When N at the Σ27 (115)[1-10] symmetric tilt grain boundary in fcc Cu (one solute atom per 1.00 nm²) is calculated with r2SCAN meta-GGA (remark: this method missed its lab check), the E_seg,min (from a bulk Cu interstitial site, negative if bound) is -0.63 eV.